Relaxed structures from a DFT study of Al substituting for Hf at the (-111) twin boundary in monoclinic HfO2

They can include metastable forms and reference structures, such as a clean host or a free molecule. Learned potentials proposed many of the starting structures, and made any amorphous part.

A periodic cell (AlHf119O240, charge -1), relaxed in r2SCAN:
360
Lattice="10.2331 -6.5272 0 9.9524 6.5272 0 3.0351 1.2752 31.4417" pbc="T T T"
O 1.646 0.705 0.04
O 8.368 0.704 0.038
O 15.1 0.706 0.036
O 10.012 -2.736 0.263
O 6.51 3.796 0.262
O 13.243 3.799 0.261
Hf 9.942 -4.947 0.53
O 6.262 -0.576 0.476
O 12.99 -0.576 0.465
Hf 6.434 1.587 0.54
Hf 13.162 1.583 0.521
O 9.49 5.948 0.473
Hf 8.27 -1.383 0.738
Hf 15.002 -1.382 0.732
Hf 11.497 5.145 0.739
Hf 11.788 -2.077 1.137
O 6.978 -2.943 1.226
O 13.706 -2.942 1.216
Hf 5.059 -2.069 1.152
O 10.205 3.584 1.222
Hf 8.284 4.451 1.151
Hf 3.263 1.546 1.265
Hf 9.979 1.544 1.254
Hf 16.719 1.541 1.253
O 3.479 -0.617 1.587
O 10.201 -0.62 1.576
O 16.935 -0.618 1.578
O 11.511 -4.096 1.829
O 8.004 2.435 1.829
O 14.734 2.436 1.827
O 8.727 -4.902 2.147
O 11.947 1.633 2.138
O 5.221 1.645 2.165
O 7.996 -0.944 2.791
O 14.731 -0.949 2.776
O 11.23 5.583 2.792
O 5.223 -1.766 3.189
O 11.946 -1.778 3.171
O 8.449 4.756 3.178
O 3.029 1.332 3.427
O 9.751 1.332 3.413
O 16.487 1.331 3.417
Hf 9.934 -0.858 3.703
Hf 16.662 -0.859 3.709
Hf 3.213 -0.846 3.715
O 9.778 -2.901 3.835
O 6.286 3.633 3.832
O 13.008 3.637 3.834
Hf 11.73 -3.816 3.995
Hf 8.218 2.716 4.02
Hf 14.952 2.71 3.982
Hf 11.708 2.072 4.145
Hf 8.49 -4.465 4.167
Hf 4.992 2.093 4.195
O 10.431 -5.351 4.305
O 6.929 1.178 4.32
O 13.652 1.184 4.286
Hf 6.743 -0.849 4.42
Hf 13.463 -0.846 4.389
Hf 9.965 5.676 4.408
O 6.98 -3.046 4.722
O 13.707 -3.04 4.717
O 10.199 3.485 4.708
O 18.203 0.026 4.914
O 4.757 0.067 4.925
O 11.474 0.051 4.89
O 8.669 -0.745 5.29
O 15.38 -0.726 5.273
O 11.891 5.792 5.294
O 11.519 -3.379 5.97
O 8.022 3.115 5.993
O 14.762 3.132 5.97
O 8.707 -4.23 6.342
O 11.959 2.343 6.326
O 5.274 2.439 6.43
O 13.2 -1.074 6.494
O 9.725 5.428 6.539
O 6.502 -1.076 6.559
Hf 9.969 3.247 6.85
Hf 6.745 -3.309 6.865
Hf 13.487 -3.253 6.887
O 3.063 1.231 6.97
O 9.79 1.205 6.959
O 16.504 1.167 7.007
Hf 18.383 0.214 7.13
Hf 11.718 0.32 7.102
Hf 5.026 0.397 7.108
Hf 15.191 -0.408 7.296
Hf 1.765 -0.326 7.299
Hf 8.473 -0.328 7.295
O 17.099 -1.394 7.423
O 3.71 -1.217 7.412
O 10.42 -1.241 7.427
Hf 10.216 -3.288 7.543
Al 6.972 3.183 7.511
Hf 13.46 3.277 7.545
O 7.001 1.124 7.815
O 10.456 -5.481 7.859
O 13.686 1.049 7.856
O 8.24 -2.357 8.062
O 11.478 4.186 8.065
O 14.741 -2.241 8.163
O 12.139 -3.198 8.448
O 8.666 3.336 8.402
O 15.398 3.343 8.439
O 4.792 0.729 9.106
O 11.517 0.741 9.104
O 18.237 0.705 9.114
O 1.984 -0.045 9.494
O 8.704 -0.039 9.482
O 15.433 -0.036 9.507
O 6.477 3.057 9.527
O 9.966 -3.499 9.697
O 13.215 3.048 9.685
Hf 13.448 0.84 9.994
Hf 20.171 0.845 9.993
Hf 6.713 0.893 9.95
O 6.529 -1.168 10.073
O 9.752 5.339 10.063
Hf 8.468 -2.066 10.247
Hf 15.215 -2.094 10.188
O 13.228 -1.167 10.153
Hf 11.696 4.453 10.249
Hf 11.961 -2.711 10.422
Hf 8.433 3.82 10.36
Hf 15.19 3.829 10.418
O 13.901 -3.633 10.582
O 10.394 2.901 10.559
O 17.131 2.896 10.574
Hf 3.524 0.862 10.696
Hf 10.246 0.866 10.682
Hf 16.965 0.854 10.695
O 17.149 -1.352 10.972
O 10.418 -1.329 10.983
O 13.653 5.198 10.992
O 11.734 -4.765 11.231
O 8.213 1.797 11.197
O 14.957 1.78 11.227
O 18.909 0.927 11.613
O 5.463 0.973 11.595
O 12.172 0.969 11.61
O 8.226 -1.631 12.256
O 14.963 -1.636 12.251
O 11.452 4.905 12.253
O 12.164 -2.438 12.582
O 8.67 4.099 12.558
O 15.402 4.099 12.573
O 3.258 0.62 12.821
O 9.966 0.624 12.807
O 16.703 0.619 12.817
Hf 10.191 -1.541 13.145
Hf 16.915 -1.545 13.134
O 9.971 -3.583 13.175
Hf 8.391 2.082 13.233
O 6.475 2.946 13.181
O 13.201 2.95 13.182
Hf 13.416 4.989 13.152
Hf 11.894 -4.454 13.258
Hf 15.118 2.076 13.254
Hf 5.184 1.387 13.656
Hf 11.904 1.387 13.659
Hf 18.634 1.382 13.661
Hf 7.015 -1.578 13.876
Hf 13.751 -1.58 13.858
O 7.189 0.582 13.918
O 13.913 0.581 13.927
O 20.642 0.579 13.935
Hf 10.23 4.945 13.869
O 13.67 -3.794 14.138
O 10.157 2.734 14.136
O 16.89 2.732 14.14
O 5.081 -0.701 14.364
O 11.804 -0.697 14.357
O 18.534 -0.705 14.363
O 8.924 -1.322 14.722
O 15.652 -1.324 14.72
O 12.143 5.205 14.721
O 5.331 2.227 15.526
O 12.054 2.233 15.527
O 18.785 2.228 15.529
O 11.588 -3.286 15.763
O 8.085 3.249 15.778
O 14.812 3.246 15.77
O 6.962 -1.939 16.071
O 13.689 -1.94 16.069
O 10.184 4.588 16.068
O 3.535 0.357 16.203
O 10.265 0.359 16.204
O 16.991 0.359 16.202
Hf 13.616 -4.094 16.346
Hf 10.108 2.434 16.349
Hf 16.838 2.432 16.35
Hf 5.005 -1.134 16.516
Hf 11.735 -1.136 16.51
Hf 18.46 -1.136 16.514
Hf 8.434 -0.544 16.725
Hf 15.16 -0.545 16.72
Hf 11.656 5.983 16.721
O 6.445 0.318 16.925
O 13.171 0.319 16.922
O 19.9 0.318 16.927
Hf 10.151 -4.141 17.011
Hf 6.646 2.387 17.012
Hf 13.372 2.387 17.01
O 9.873 -1.955 17.315
O 16.598 -1.953 17.318
O 13.095 4.574 17.317
O 12.067 -5.03 17.554
O 8.562 1.495 17.557
O 15.289 1.496 17.555
O 4.612 2.529 17.95
O 11.338 2.531 17.951
O 18.068 2.53 17.951
O 12.075 -1.696 18.495
O 8.569 4.831 18.497
O 15.298 4.831 18.497
O 8.143 -0.85 18.875
O 14.87 -0.849 18.875
O 11.366 5.678 18.875
O 10.341 -3.932 19.175
O 6.836 2.595 19.176
O 13.563 2.595 19.175
Hf 10.117 -1.744 19.444
Hf 16.844 -1.743 19.445
Hf 13.339 4.783 19.445
O 3.594 0.303 19.511
O 10.322 0.303 19.512
O 17.05 0.304 19.511
Hf 11.857 -5.347 19.689
Hf 8.352 1.181 19.691
Hf 15.08 1.181 19.689
Hf 4.861 1.865 19.883
Hf 11.589 1.865 19.884
Hf 18.318 1.864 19.884
O 13.135 -3.798 20.089
Hf 6.62 -1.761 20.102
Hf 13.348 -1.76 20.1
O 9.63 2.729 20.091
O 16.359 2.729 20.09
Hf 9.843 4.767 20.101
O 6.384 0.423 20.424
O 13.112 0.424 20.424
O 19.841 0.424 20.424
O 8.602 -2.644 20.657
O 15.33 -2.644 20.657
O 11.826 3.883 20.658
O 11.412 -1.82 21.015
O 18.14 -1.818 21.016
O 14.635 4.708 21.016
O 8.569 0.701 21.682
O 15.298 0.701 21.681
O 11.794 7.228 21.681
O 4.639 1.559 22.058
O 11.368 1.559 22.058
O 18.097 1.559 22.058
O 6.86 -1.545 22.269
O 13.588 -1.545 22.268
O 10.083 4.982 22.269
Hf 6.625 0.643 22.572
Hf 13.353 0.643 22.572
Hf 20.082 0.643 22.572
O 10.323 -3.842 22.658
O 6.818 2.685 22.658
O 13.547 2.685 22.658
Hf 8.368 -2.95 22.837
Hf 15.096 -2.95 22.838
Hf 11.591 3.577 22.838
Hf 11.621 -2.298 23.002
Hf 8.116 4.229 23.003
Hf 14.844 4.229 23.003
O 9.666 -1.406 23.185
O 16.394 -1.406 23.185
O 12.889 5.121 23.185
Hf 3.13 0.636 23.268
Hf 9.859 0.636 23.269
Hf 16.587 0.636 23.268
O 13.13 -3.703 23.574
O 9.624 2.824 23.573
O 16.353 2.824 23.573
O 5.116 -0.281 23.784
O 11.844 -0.281 23.785
O 18.573 -0.281 23.784
O 7.914 0.579 24.161
O 14.642 0.578 24.16
O 21.371 0.579 24.16
O 15.306 -3.429 24.827
O 11.8 3.098 24.827
O 18.529 3.098 24.826
O 11.387 -2.605 25.185
O 7.882 3.922 25.185
O 14.611 3.922 25.185
O 3.372 0.855 25.418
O 10.1 0.856 25.419
O 16.829 0.855 25.418
Hf 13.369 -3.488 25.74
Hf 9.863 3.039 25.74
Hf 16.592 3.039 25.739
O 6.854 -1.45 25.752
O 13.582 -1.45 25.752
O 10.078 5.077 25.751
Hf 11.622 -0.586 25.956
Hf 18.351 -0.585 25.956
Hf 14.847 5.942 25.956
Hf 8.132 0.099 26.151
Hf 14.86 0.098 26.15
Hf 11.356 6.625 26.15
O 6.162 0.976 26.332
O 12.89 0.976 26.331
O 19.62 0.975 26.332
Hf 9.873 -3.505 26.395
Hf 6.368 3.023 26.397
Hf 13.096 3.023 26.396
O 9.648 -1.316 26.666
O 16.377 -1.316 26.666
O 12.873 5.211 26.666
O 11.848 -4.4 26.967
O 8.341 2.129 26.969
O 15.07 2.128 26.967
O 14.643 -3.551 27.347
O 11.137 2.976 27.346
O 17.867 2.975 27.344
O 11.872 -1.252 27.89
O 18.602 -1.253 27.889
O 15.097 5.276 27.891
O 7.923 -0.216 28.286
O 14.649 -0.218 28.285
O 11.148 6.309 28.286
O 10.118 -3.296 28.524
O 6.612 3.233 28.529
O 13.34 3.231 28.524
Hf 9.838 -1.108 28.828
Hf 16.566 -1.108 28.829
Hf 13.064 5.418 28.83
O 3.314 0.959 28.917
O 10.04 0.96 28.918
O 16.769 0.96 28.915
Hf 8.053 1.824 29.121
Hf 14.778 1.821 29.117
Hf 21.51 1.821 29.117
Hf 4.752 2.413 29.329
Hf 11.478 2.414 29.328
Hf 18.209 2.413 29.324
Hf 13.101 -1.155 29.492
Hf 9.599 5.371 29.491
Hf 16.328 5.374 29.491
O 6.223 0.921 29.641
O 12.948 0.919 29.64
O 19.678 0.919 29.639
O 13.03 -3.311 29.772
O 9.523 3.218 29.776
O 16.251 3.217 29.771
O 8.4 -1.968 30.069
O 15.127 -1.959 30.078
O 11.625 4.561 30.073
O 11.154 -0.952 30.314
O 17.885 -0.954 30.31
O 14.381 5.576 30.314
O 7.564 2.603 31.13
O 14.288 2.603 31.118
O 21.021 2.602 31.12

A periodic cell (AlHf119O240, charge -1), relaxed in r2SCAN:
360
Lattice="10.2331 -6.5272 0 9.9524 6.5272 0 3.0351 1.2752 31.4417" pbc="T T T"
O 6.08 -0.466 0.135
O 12.808 -0.467 0.135
O 9.303 6.061 0.136
O 7.73 -3.902 0.36
O 4.225 2.625 0.359
O 10.952 2.625 0.359
O 3.97 -1.748 0.578
O 10.698 -1.748 0.579
O 17.426 -1.748 0.578
Hf 4.142 0.413 0.621
Hf 10.87 0.413 0.621
Hf 17.599 0.412 0.621
Hf 5.974 -2.555 0.834
Hf 12.703 -2.556 0.833
Hf 9.198 3.971 0.832
O 11.41 -4.117 1.32
Hf 9.491 -3.244 1.253
Hf 14.422 0.368 1.349
O 7.905 2.41 1.319
O 14.634 2.41 1.321
Hf 5.987 3.283 1.251
Hf 12.715 3.283 1.25
Hf 0.965 0.368 1.351
Hf 7.693 0.367 1.351
O 7.901 -1.793 1.689
O 14.629 -1.793 1.688
O 11.125 4.734 1.688
O 9.212 -5.267 1.934
O 5.707 1.26 1.934
O 12.435 1.26 1.933
O 2.923 0.458 2.248
O 9.652 0.458 2.248
O 16.38 0.457 2.247
O 5.694 -2.123 2.898
O 12.423 -2.124 2.898
O 8.918 4.402 2.897
O 9.644 -2.951 3.287
O 6.139 3.576 3.285
O 12.868 3.576 3.285
O 0.724 0.153 3.52
O 7.452 0.153 3.52
O 14.181 0.153 3.52
Hf 7.625 -2.036 3.819
Hf 14.353 -2.037 3.817
Hf 10.85 4.491 3.816
O 7.474 -4.076 3.941
O 3.969 2.451 3.941
O 10.698 2.451 3.942
Hf 9.42 -4.995 4.091
Hf 5.916 1.532 4.091
Hf 12.645 1.532 4.09
Hf 2.674 0.888 4.261
Hf 9.402 0.888 4.261
Hf 16.13 0.888 4.26
O 4.619 0.001 4.416
O 11.348 0.001 4.416
O 18.076 0 4.415
Hf 4.435 -2.031 4.518
Hf 11.162 -2.03 4.518
Hf 7.658 4.497 4.516
O 11.392 -4.224 4.827
O 7.887 2.303 4.825
O 14.616 2.304 4.825
O 9.17 -1.137 5.016
O 15.898 -1.138 5.017
O 12.394 5.389 5.017
O 6.353 -1.921 5.407
O 13.082 -1.92 5.405
O 9.577 4.609 5.404
O 9.209 -4.559 6.08
O 5.705 1.971 6.08
O 12.436 1.97 6.079
O 2.904 1.153 6.447
O 9.63 1.155 6.446
O 16.359 1.153 6.444
O 10.91 -2.261 6.661
O 7.405 4.265 6.66
O 14.135 4.264 6.663
Hf 11.142 -4.458 6.981
Hf 7.638 2.067 6.98
Hf 14.372 2.069 6.981
O 7.451 0.033 7.091
O 14.181 0.033 7.095
O 10.677 6.562 7.097
Hf 2.672 -0.856 7.235
Hf 9.395 -0.855 7.237
Hf 16.125 -0.856 7.234
Hf 6.153 -1.525 7.428
Hf 12.882 -1.523 7.422
Hf 9.376 5.007 7.42
O 8.1 -2.416 7.525
O 14.829 -2.416 7.53
O 11.324 4.113 7.526
Hf 4.407 2.077 7.672
Hf 11.137 2.082 7.668
Hf 17.862 2.08 7.672
O 4.648 -0.116 7.98
O 11.375 -0.113 7.974
O 18.1 -0.114 7.973
O 12.653 -3.538 8.181
O 9.149 2.992 8.179
O 15.881 2.986 8.185
O 9.846 -4.34 8.557
O 6.343 2.175 8.556
O 13.076 2.181 8.556
O 2.469 -0.455 9.224
O 9.188 -0.451 9.223
O 15.922 -0.444 9.227
O 6.397 -1.257 9.608
O 13.117 -1.25 9.604
O 9.607 5.285 9.601
O 4.161 1.849 9.807
O 17.626 1.848 9.813
O 10.89 1.853 9.8
Hf 17.853 -0.353 10.131
Hf 4.396 -0.349 10.145
Hf 11.125 -0.339 10.126
O 10.939 -2.376 10.228
O 7.429 4.14 10.2
O 14.172 4.144 10.229
Hf 12.875 -3.27 10.39
Hf 9.37 3.26 10.383
Hf 16.117 3.261 10.409
Hf 9.634 -3.917 10.57
Hf 6.129 2.598 10.568
Hf 12.866 2.603 10.567
O 11.583 -4.831 10.673
O 8.085 1.702 10.697
O 14.829 1.697 10.704
Hf 7.9 -0.342 10.844
Hf 14.631 -0.337 10.831
Hf 11.135 6.194 10.825
O 8.126 -2.527 11.143
O 14.824 -2.528 11.118
O 11.333 4.003 11.104
O 5.913 0.573 11.345
O 12.644 0.582 11.336
O 19.367 0.568 11.366
O 16.585 -0.31 11.721
O 3.11 -0.249 11.719
O 9.84 -0.236 11.694
O 12.634 -2.882 12.395
O 15.888 3.725 12.387
O 9.134 3.757 12.368
O 9.885 -3.656 12.709
O 6.342 2.902 12.705
O 13.087 2.916 12.695
O 10.882 5.972 12.946
O 7.657 -0.583 12.976
O 14.382 -0.58 12.957
O 17.58 1.736 13.199
O 10.884 1.773 13.247
Hf 7.89 -2.766 13.346
Hf 14.596 -2.741 13.275
O 4.141 1.753 13.259
Hf 11.101 3.8 13.261
Hf 6.079 0.896 13.508
Hf 12.803 0.9 13.5
Hf 19.534 0.894 13.467
Hf 9.622 0.178 13.721
Hf 16.319 0.205 13.738
Hf 2.851 0.207 13.784
O 11.595 -0.672 13.898
Hf 11.414 -2.83 14.02
O 4.81 -0.656 13.955
Hf 7.909 3.748 13.989
Hf 14.632 3.767 13.974
O 18.322 -0.602 14.105
O 7.986 1.599 14.163
O 14.698 1.579 14.181
O 11.331 -5.034 14.378
O 9.529 -1.864 14.458
O 16.212 -1.927 14.517
O 12.682 4.599 14.519
O 9.833 4.057 14.848
O 6.573 -2.496 14.873
O 13.307 -2.524 14.856
O 5.861 1.547 15.542
O 9.798 1.005 15.607
O 16.489 0.951 15.638
O 3.095 1.057 15.624
O 12.553 1.597 15.56
O 18.933 2.295 15.57
O 7.808 3.407 16.17
O 14.528 3.394 16.174
O 11.385 -3.34 16.285
O 7.995 -0.844 16.3
O 14.675 -0.821 16.303
Hf 7.886 1.222 16.392
Hf 14.567 1.241 16.413
O 11.282 5.821 16.354
Al 11.644 -5.321 16.465
Hf 9.466 -2.393 16.584
Hf 16.27 -2.083 16.691
Hf 12.72 4.401 16.669
Hf 12.877 -1.793 16.817
Hf 6.178 -1.701 16.83
Hf 9.454 4.904 16.764
O 10.974 -0.916 16.898
Hf 17.867 1.32 17.033
O 4.234 -0.818 17.087
O 17.708 -0.778 17.123
Hf 4.437 1.237 17.076
Hf 11.139 1.154 17.059
O 10.912 3.402 17.313
O 14.459 -3.153 17.355
O 17.547 3.422 17.448
O 19.809 0.517 17.459
O 13.038 0.342 17.689
O 6.352 0.369 17.694
O 12.654 -5.231 17.994
O 9.122 1.321 18.017
O 15.805 1.38 18.028
O 9.796 -2.799 18.605
O 6.344 3.694 18.598
O 13.057 3.675 18.594
O 12.645 -2.042 18.945
O 9.156 4.537 18.895
O 15.845 4.532 18.983
O 11.32 1.439 19.246
O 18.057 1.456 19.237
O 4.608 1.457 19.27
Hf 14.615 -2.918 19.529
Hf 11.104 3.617 19.495
O 11.303 5.675 19.549
Hf 7.868 -2.882 19.556
O 14.816 -0.857 19.577
O 8.07 -0.844 19.643
Hf 19.578 0.055 19.697
Hf 6.109 0.043 19.789
Hf 12.848 0.031 19.772
Hf 2.621 0.718 19.916
Hf 16.082 0.717 19.94
Hf 9.347 0.717 19.962
O 20.853 1.583 20.121
Hf 11.101 -2.914 20.18
O 7.398 1.593 20.183
O 14.114 1.574 20.191
Hf 7.624 3.63 20.184
Hf 14.329 3.616 20.198
O 10.875 -0.73 20.5
O 17.607 -0.727 20.476
O 14.086 5.803 20.509
O 13.087 -3.802 20.742
O 9.587 2.745 20.725
O 16.309 2.722 20.751
O 9.172 -2.99 21.115
O 15.903 -2.966 21.1
O 12.376 3.56 21.093
O 19.778 -0.418 21.719
O 13.053 -0.465 21.772
O 6.313 -0.444 21.783
O 9.121 0.405 22.149
O 15.852 0.397 22.135
O 12.337 6.934 22.142
O 7.843 3.833 22.347
O 11.341 -2.701 22.351
O 14.557 3.828 22.355
Hf 17.833 -0.506 22.629
Hf 11.105 -0.516 22.653
O 4.567 1.533 22.747
O 11.296 1.529 22.739
Hf 14.314 6.022 22.653
O 18.019 1.531 22.76
Hf 12.843 -4.109 22.913
Hf 9.34 2.42 22.918
Hf 16.066 2.416 22.921
Hf 9.367 -3.452 23.094
Hf 5.865 3.079 23.083
Hf 12.588 3.077 23.077
O 14.144 -2.564 23.272
Hf 14.339 -0.522 23.349
O 10.633 3.969 23.255
O 17.361 3.967 23.271
Hf 10.822 6.011 23.325
Hf 7.603 -0.519 23.356
O 7.369 1.674 23.659
O 14.097 1.667 23.656
O 20.823 1.67 23.658
O 9.592 -1.439 23.875
O 16.325 -1.437 23.867
O 12.809 5.089 23.869
O 12.386 -0.58 24.248
O 19.114 -0.587 24.225
O 5.652 -0.577 24.252
O 13.042 -4.582 24.914
O 9.539 1.949 24.912
O 16.263 1.949 24.918
O 5.62 2.764 25.275
O 12.345 2.763 25.269
O 19.076 2.764 25.28
O 7.839 -0.301 25.508
O 14.569 -0.303 25.506
O 11.058 6.225 25.494
O 11.316 -2.609 25.847
Hf 7.597 1.881 25.822
Hf 14.325 1.881 25.82
Hf 21.057 1.878 25.821
O 7.813 3.918 25.842
O 14.536 3.918 25.846
Hf 9.356 -1.743 26.045
Hf 16.086 -1.744 26.038
Hf 12.576 4.785 26.035
Hf 5.862 -1.059 26.233
Hf 12.594 -1.06 26.231
Hf 19.323 -1.057 26.219
O 10.625 -0.182 26.419
O 17.356 -0.182 26.409
O 13.845 6.344 26.42
Hf 4.1 1.865 26.48
Hf 10.83 1.865 26.48
Hf 17.556 1.865 26.483
O 14.107 -2.474 26.755
O 10.602 4.055 26.751
O 17.33 4.054 26.757
O 6.073 0.968 27.057
O 12.802 0.968 27.056
O 19.532 0.966 27.055
O 12.371 -4.717 27.436
O 8.867 1.813 27.435
O 15.594 1.81 27.436
O 9.597 -2.407 27.986
O 16.326 -2.406 27.981
O 12.819 4.121 27.981
O 12.374 -1.379 28.377
O 8.869 5.148 28.37
O 15.597 5.148 28.379
O 4.338 2.073 28.615
O 11.066 2.073 28.614
O 17.795 2.072 28.615
Hf 14.288 -2.27 28.916
Hf 10.782 4.258 28.912
Hf 17.51 4.257 28.917
O 7.761 -0.202 29.012
O 14.489 -0.202 29.014
O 10.985 6.325 29.013
Hf 5.77 0.658 29.201
Hf 12.499 0.659 29.2
Hf 19.229 0.657 29.197
Hf 9.198 1.254 29.413
Hf 15.927 1.254 29.414
Hf 22.656 1.254 29.414
Hf 10.823 -2.314 29.583
Hf 17.552 -2.314 29.579
Hf 14.044 4.213 29.58
O 10.668 -0.24 29.728
O 17.398 -0.241 29.727
O 13.891 6.286 29.729
O 7.237 2.053 29.869
O 13.965 2.053 29.87
O 20.694 2.053 29.869
O 12.845 -3.133 30.157
O 9.34 3.395 30.155
O 16.069 3.393 30.159
O 8.872 -2.114 30.411
O 15.601 -2.114 30.409
O 12.094 4.413 30.408
O 5.272 1.433 31.221
O 12 1.433 31.221
O 18.729 1.433 31.22
